Computed values

Q: What does LDA on r2SCAN+rVV10 geometries give for a polar Pca2_1 Hf0.5Zr0.5O2(001) slab between the Nb faces of two NbN(111) electrodes shorted together (8 cation planes thick, ordered alloy, rock-salt NbN strained to fit the film, abrupt single-domain model, polarization counted from cubic fluorite) (remark: the same calculation in HSE06 missed its lab check; an electrode reconstructed; a band edge may be pinned at the Fermi level; electrons in the film probably pin an interface's barrier)?
A: The n-type SBH (polarization into the interface) is 0.33 eV.

Q: What does PBE0-D3(BJ)//ωB97X-D3(BJ) give for the gas-phase silylation Ni(dmap)2 + Si2H6 → Ni(SiH3)(dmap) + SiH3OCH(CH2N(CH3)2)(CH3) (dmap: 1-dimethylamino-2-propoxide) (remark: not checked against measurements; the saddle lies below the separated products; part of the path wasn't followed, so the barrier may be higher)?
A: The transition-state enthalpy at 298 K relative to the separated reactants, triplet path is 12.2 kJ/mol.

Q: What does RPBE//r2SCAN+rVV10 give for the reaction Sn* + 4 F* + 2 SiBr4(g) → Sn vacancy + SnF2Br2(g) + 2 SiFBr3(g) at a top Sn atom (originally bonded to 6 F) on (001) surface of SnF4 (1.65 nm² cell) (remark: r2SCAN+rVV10 missed its lab check on which materials etch)?
A: The overall reaction energy per atom removed is -0.57 eV.

Task: estimate the DD-r2SCAN result for Be on Ga's site next to Ca on Ga's site in beta-Ga2O3 in C2/m (in its lowest form at each charge) (remark: not checked against measurements).
Answer: lowest eigenvalue of the elastic dipole tensor in charge state 0 (positive for lattice expansion) 1.3 eV, middle principal value of the elastic dipole tensor P_ij at q = 0 (positive = expands the crystal) 11.5 eV and highest principal component of the elastic dipole tensor, P_max (charge state 0, positive for expansion of the host) 11.8 eV

Task: estimate the rev-vdW-DF2 result for the reaction Cu(Me-amd)* → Cu* + Me-amd* on Al/Cu-terminated η2-CuAl(001) (axes b < c < a) (Me-amd: N,N'-dimethylacetamidinate).
Answer: Cu-N separation at the saddle point for the dissociating bond 3.02 Å, imaginary frequency of the transition state (magnitude, rigid slab) 37 cm⁻¹, net atomic Bader charges summed over the adsorbate in the transition state -1.32 e and ZPE difference between transition state and initial state -0.01 eV

Q: What does LAK with a full core hole on r2SCAN geometries give for an O atom (neighbours In at 2.10 Å (which has 5 O), In at 2.17 Å (6 O), In at 2.24 Å (6 O), In at 2.26 Å (6 O)) in amorphous ternary oxide containing indium and zinc in a mole ratio of 5 to 1 (defect-free, quenched sample 4, 1 eV broadening, energy scale calibrated to ZnO's measured peak) (remark: such values missed their lab check; a learned potential made the glass)?
A: The X-ray absorption onset E_onset at the O K edge (0.25 Mb criterion) is 531.42 eV, the O K-edge absorption centroid position in the 528–548 eV window is 538.20 eV, the oxygen K-edge absorption peak energy (1st of 4 peaks) is 533.4 eV, the E_peak (O K-edge XAS, 2nd of 4 peaks) is 535.8 eV, the hν at O K-edge XAS peak 3 of 4 is 538.7 eV and the O K-edge XAS peak position (4th of 4 peaks) is 541.5 eV.

Task: estimate the r2SCAN on r2SCAN+rVV10 geometries result for the reaction Hf-N + H2 → Hf-H + H-N of one molecule with one Hf-N bond in Hf2Si2O5N2 in the amorphous state (at the bond with the lowest transition state found) (remark: barely checked against measurements; a learned potential made the glass; probably about 0.2 eV too low, to judge by coupled cluster on molecules; the search is unsure in glasses with a metal; not counting bonds whose product is barely a minimum; the attacked bond doesn't fully break).
Answer: ΔE‡ relative to the molecule's lowest minimum beside the bond 0.42 eV

Q: What does HSE06 give for a nearest-neighbor C_N–V_B pair in h-BN in P63/mmc, No. 194 (at the measured lattice, charge -1, spin 1/2, about C1 symmetry, nucleus: B with 2 N at 1.40 to 1.45 Å and 1 C at 1.56 Å, 1.56 Å from the atom with the most spin) (remark: a lower, rearranged state exists; in a test radical the isotropic part was over 25% off the all-electron value)?
A: The smallest-magnitude principal value of the ¹¹B hyperfine tensor is -10.8 MHz, the intermediate-magnitude principal value of the ¹¹B hyperfine tensor is -17.9 MHz, the boron-11 HFC principal value (largest in magnitude) is -23.9 MHz and the core spin-polarisation contribution to the ¹¹B Fermi contact term is -4.00 MHz.

Task: estimate the r2SCAN on HSE06 geometries result for a nearest-neighbor P_Ge–Y_Ge pair in hexagonal GeO2 (charge +1, spin 1/2, about C1 symmetry, nucleus: Ge with 4 O at 1.71 to 1.77 Å, 4.04 Å from the atom with the most spin) (remark: a lower, rearranged state exists; the isotropic part lacks core polarization).
Answer: ⁷³Ge isotropic HF parameter a 2.70 MHz and ⁷³Ge dipolar hyperfine constant T (A∥ = a_iso + 2T) -0.09 MHz

Q: What does harmonic transition-state theory on optB88-vdW//rev-vdW-DF2 give for the formation of CH2CH2OH* and H* from CH3CH2OH* on the Ru(0001) slab with Cp preadsorbed at a surface density of 1.9 nm⁻² (1.59 nm² cell) (remark: the same calculation in rev-vdW-DF2 missed its lab check on clean surfaces' barriers; any barrier to entering the layer is left out)?
A: The log10 of the probability of reaction per impinging gas molecule at 300 °C, provided the layer does not block it is -4.6.

Q: What does PBEsol on r2SCAN geometries give for silver diffusion via vacancies in TiSi in Pnma, No. 62 (on Ti's site, paired with a vacancy of Ti, axes b < c < a) (remark: not checked against measurements; activation energies built on it missed their lab check)?
A: The diffusion barrier along [010] is 3.23 eV, the upper bound on the barrier to 3D long-range migration, E_m is 3.73 eV and the E_saddle,max (solute hops) − E_min (solute–vacancy pair) is 2.02 eV.

Q: What does r2SCAN give for a Ga atom (bonded to 4 O; 3.70 Å from the defect) at interstitial H (charge -1; as a hydroxyl; nearest metals Ga at 2.4 Å, Ga at 2.5 Å, Ga at 2.6 Å, Ga at 2.6 Å and Ga at 2.9 Å) in amorphous Ga-Zn oxide (Ga:Zn = 5:1) (remark: such values missed their lab check; a learned potential made the glass; metals trap two of the electrons; includes a lasting rearrangement of the glass)?
A: The ⁷¹Ga C_Q is 21.7 MHz and the EFG asymmetry parameter η is 0.20.

Task: estimate the rev-vdW-DF2 result for (CH3)2NNH2 adsorbed on Mo(110) precovered with 5.3 I per nm² (1.12 nm² cell) (remark: this method missed its lab check on clean surfaces).
Answer: E_ads (negative if bound) -0.95 eV and ΔE_ads relative to the clean surface (positive = weaker adsorption) 0.82 eV

Task: estimate the ωB97M-V/C-PCM//B3LYP-D4 result for the aqueous cleavage of the Zr-O bond of Zr(OH)3-OZr(OH)3 (a cluster model of ZrO2) by F⁻ (2 further explicit waters, etchant at 1 mol/L, a path on which the metal first binds the new group) (remark: this method missed its lab check; includes the metal's uptake of water; the metal may hold too few waters; forms with a further bridge, which can be much lower, were left out).
Answer: Gibbs energy change ΔG for forming the prereaction complex from the separated reactants at 25 °C -71.7 kJ/mol, ΔG‡(TS1) vs. separated reactants (Zr–F formation, 25 °C) -62.3 kJ/mol, free energy of intermediate 1 (bond not yet cleaved, new ligand other than water bound to the metal) at 25 °C with respect to the separated reactants -134.7 kJ/mol, Gibbs free energy of the second transition state (H transfer) relative to the separated reactants at 25 °C -88.4 kJ/mol, Gibbs free energy of the second intermediate (bond intact, new non-water ligand on the metal) relative to the separated reactants at 25 °C -138.5 kJ/mol and relative Gibbs energy of TS3 (Zr-O scission, 25 °C, separated reactants = 0) -60.9 kJ/mol

Q: What does r2SCAN + harmonic transition-state theory give for an Ga3≡As• dangling bond near the HfO2/GaAs(110) interface (1.2 Å into the GaAs from interface 2, the lower (110) face of GaAs against HfO2, total charge +1, reaction: As-H → bare As + H in a nearby bond) (remark: one path at one site in one model; the bonds that change differ from those named; a carrier stays in the bands, so the reacting atoms have another charge; only H's modes are counted; no tunnelling; not checked against measurements)?
A: The ratio of forward rate constants for H and D, k_f(H)/k_f(D), at 125 °C is 2.8, the ratio of forward rate constants for H and D, k_f(H)/k_f(D), at 400 °C is 1.9, the hydrogen/deuterium rate ratio of the back reaction at 125 °C is 2.7 and the hydrogen/deuterium rate ratio of the back reaction at 400 °C is 1.9.

Task: estimate the r2SCAN on HSE06 geometries result for a Rh_Sn center in cassiterite (SnO2) (charge +1, spin 1, about D2h symmetry, nucleus: O with 1 Rh at 1.96 Å and 2 Sn at 2.10 to 2.13 Å, 1.96 Å from the atom with the most spin, mean of 4 alike).
Answer: ∫(ρ↑ − ρ↓) dV over the atom's Voronoi cell 0.130 electrons

Q: What does PBEsol on rescaled r2SCAN geometries give for a free-standing 0.84 nm thick (100) film of ScAl in Pm-3m, No. 221 (5 atomic layers, both faces Al-terminated, 300 K, current along [010]) (remark: not checked against measurements)?
A: The Sharvin conductance per unit width is 4.86 G₀/nm, the ballistic conductance per unit cross-sectional area is 0.450 ×10¹⁵ S/m², the ballistic conductance per unit area relative to bulk is 1.21 and the (σ/τ)/(σ/τ)_bulk at equal constant τ is 1.29.

Task: estimate the r2SCAN with a full core hole result for an O atom (of a hydroxyl; neighbours Zn at 2.05 Å (which has 5 O), In at 2.22 Å (6 O), In at 2.25 Å (6 O); H at 0.967 Å; 0.97 Å from the defect) at interstitial H (charge +1; as a hydroxyl; nearest metals Zn at 2.6 Å, In at 2.7 Å, In at 2.8 Å, Ga at 3.2 Å and Ga at 3.2 Å) in InGaZnO4 in a low-density amorphous state at 5.53 g/cm³ (1 eV broadening, energy scale calibrated to ZnO's measured peak) (remark: such values missed their lab check; a learned potential made the glass; includes a lasting rearrangement of the glass).
Answer: X-ray absorption onset E_onset at the O K edge (0.25 Mb criterion) 533.46 eV, O K-edge absorption centroid position in the 528–548 eV window 539.43 eV, oxygen K-edge absorption peak energy (1st of 4 peaks) 535.1 eV, E_peak (O K-edge XAS, 2nd of 4 peaks) 536.4 eV, hν at O K-edge XAS peak 3 of 4 538.8 eV and O K-edge XAS peak position (4th of 4 peaks) 546.7 eV

Task: estimate the HSE06 ΔSCF on r2SCAN+rVV10 geometries result for a C atom (bonded to 3 H and N) of intact adsorbed MeNH2 on pristine (0001) facet of α-phase Al2O3 (coverage 0.73 per nm²).
Answer: C 1s binding energy (referenced to the vacuum level of the adsorbate-free surface, calibrated to one measured line) 292.07 eV

Q: What does optB88-vdW//rev-vdW-DF2 give for splitting of CCCHCHCHCO* into co-products CHCHCHCC* and CO* on the (100) face of iridium (remark: the same calculation in rev-vdW-DF2 missed its lab check)?
A: The E_TS − E_IS, with the adsorbed reactant as initial state is 0.36 eV.

Q: What does r2SCAN + T-matrix and Boltzmann transport give for a Si_N center in wurtzite GaN in P63mc, No. 186 (neutral, 1 unpaired electron, 1e20 defects/cm³) (remark: this method missed its lab check; leaves out scattering by the defect's spin or reorientation; the change in the bonds probably reaches beyond the atoms calculated)?
A: The ⟨τ_ph-def⁻¹⟩ at 1 THz (IFC perturbation only) is 0.84 ns⁻¹, the ⟨τ_ph-def⁻¹⟩ at 1.5 THz (IFC perturbation only) is 5.2 ns⁻¹, the ⟨τ_ph-def⁻¹⟩ at 2 THz (IFC perturbation only) is 22 ns⁻¹, the ⟨τ_ph-def⁻¹⟩ at 3 THz (IFC perturbation only) is 130 ns⁻¹, the ⟨τ_ph-def⁻¹⟩ at 4 THz (IFC perturbation only) is 160 ns⁻¹ and the ⟨τ_ph-def⁻¹⟩ at 6 THz (IFC perturbation only) is 80 ns⁻¹.

Task: estimate the r2SCAN result for a nearest-neighbor Y_Hf–V_O pair in zircon-type HfSiO4 (in its lowest form at each charge) (remark: the pair may not be bound; the supercell may bias an open shell's anisotropy; not checked against measurements).
Answer: lowest principal elastic dipole moment at charge -2 and E_F = E_v (positive sign: defect expands the lattice) 5.2 eV, middle eigenvalue of the elastic dipole tensor, charge state -2, E_F at the valence band maximum (positive for lattice expansion) 12.6 eV and maximum principal elastic dipole, charge -2, E_F − E_VBM = 0 (positive for expansion) 15.4 eV

Q: What does r2SCAN-D4//ωB97X-D3(BJ) give for the gas-phase ligand exchange Ir(acac)(cod) + AlCl3 → Ir(cod)Cl + Al(acac)Cl2 (acac: acetylacetonate, cod: 1,5-cyclooctadiene) (remark: not checked against measurements)?
A: The H(products) − H(reactants) at 298 K is -70.1 kJ/mol.

Task: estimate the r2SCAN+rVV10 result for the reaction Al(CH3)* + F* + CH4(g) → Al(CH3)2* + HF(g) at a top Al atom (originally bonded to 6 F) on (01-12) surface of α-AlF3 at its hexacoordinate site (1.92 nm² cell) (remark: not checked against measurements).
Answer: ΔE_rxn for the ligand-uptake step 3.19 eV

Task: estimate the optB88-vdW//rev-vdW-DF2 result for SiH3N(CH3)2* → SiH2N(CH3)2* + H* on Si-terminated C54-TiSi2(111) with 5.9 I/nm² preadsorbed (1.36 nm² cell) (remark: the same calculation in rev-vdW-DF2 missed its lab check on clean surfaces' barriers; the layer has a lower arrangement that the search missed; the saddle has no imaginary mode on a rigid slab; the surface itself rearranges; any barrier to entering the layer is left out).
Answer: apparent activation energy relative to the gas-phase reactant 0.43 eV

Task: estimate the B3LYP-D4/C-PCM result for HF-mediated Si–N bond cleavage in the Si(NH2)2(OH)-NHSiH3 cluster model of SiN_x in water (4 further explicit waters, etchant at 1 mol/L, associative path) (remark: this method missed its lab check; probably overstates the barrier, as another protonated group would leave first; ωB97M-V's Si-N barriers are far below those from measured etch rates).
Answer: G(top) − G(bottom) at 25 °C for the two points that set the ωB97M-V barrier 54.1 kJ/mol

Q: What does RPBE give for an ordered alloy with Si on 1 of 8 In sites in InP in F-43m, No. 216 (neutral In7SiP8 cell of symmetry F-43m, in shear on (111) along [11-2], other stresses relaxed)?
A: The true stress in shear at 21% strain is 2.76 GPa, the true stress in shear at 24.5% strain is 3.03 GPa, the true stress in shear at 28% strain is 3.24 GPa, the true stress in shear at 31.5% strain is 3.37 GPa, the true stress in shear at 35% strain is 3.39 GPa and the true stress in shear at 36.8% strain is 3.37 GPa.

Q: What does r2SCAN+rVV10 give for the band of the antisymmetric Si-O stretch of O bonded to two Si (one mode per cell) at the reacting site after the step O-H* + SiMe3(NC4H8) → O-SiMe2(NC4H8)* + CH4 on SiO2 (amorphous, surface OH: 4.1 nm⁻²) (1.5 nm² cell) (remark: not checked against measurements; one small patch, and a learned potential made the glass; the product may have lower forms)?
A: The infrared band strength per cell for out-of-plane polarisation is 240 km/mol.

Task: estimate the harmonic transition-state theory on RPBE//rev-vdW-DF2 result for the reaction Ru(Me-amd)2(CO)2* → Ru(CH3NC(CH3)NCH2)(Me-amd)(CO)2* + H* on Al-terminated RuAl(100) precovered with 1.9 Me-amd per nm² (1.61 nm² cell, Me-amd: N,N'-dimethylacetamidinate) (remark: any barrier to entering the layer is left out; may be too fast, as any rise to the separated fragments isn't counted).
Answer: log10 of the probability of reaction per impinging gas molecule at 300 °C, provided the layer does not block it -32.0

Q: What does LAK on r2SCAN geometries give for an O atom (bonded to 3 In; to 4 In without the defect; 3.53 Å from the defect) at interstitial H (charge -1; as a hydroxyl; nearest metals In at 2.6 Å, Ga at 2.6 Å, In at 2.6 Å, In at 2.6 Å and Ga at 2.9 Å) in amorphous In-Ga-Zn oxide (In:Ga:Zn = 3:2:1) (remark: such values missed their lab check; a learned potential made the glass; it may ionize in a larger cell; metals trap two of the electrons, and in HSE06 such forms are almost never as stable as charge +1)?
A: The ¹⁷O C_Q is 1.97 MHz.

Task: estimate the ωB97M-V/C-PCM//B3LYP-D4 result for the aqueous cleavage of the Si-N bond of Si(OH)3-NHSiH3 (a cluster model of silicon nitride) by F⁻ (4 further explicit waters, etchant at 1 mol/L, associative path) (remark: this method missed its lab check; the change with temperature is unreliable; ωB97M-V's Si-N barriers are far below those from measured etch rates).
Answer: log10 of the pseudo-first-order Eyring rate constant per bond in s⁻¹ at 80 °C and 1 mol/L etchant 2.8

Q: What does r2SCAN ΔSCF give for S on C's site next to interstitial C in C in Fd-3m (charge +2, atom: S with 5 C at 1.67 to 1.76 Å, part of the defect) (remark: such values missed their lab check, which had only other elements; one k-point can split like atoms by about 0.3 eV)?
A: The S 2p XPS chemical shift vs. S on the C site (q = +2) is -0.94 eV, the initial-state contribution to the S 2p core-level shift relative to substitutional S on the C site in charge state +2 is -0.90 eV and the final-state screening term in ΔE_B(S 2p) relative to S_C(q = +2) is -0.04 eV.